DFT results

With PET-OMat-S (machine-learned potential), we obtain for GaInNAs [Pmm2] an enthalpy of mixing ΔH_mix from the P-4m2 end members Ga2NAs and In2NAs of 14.96 meV atom⁻¹.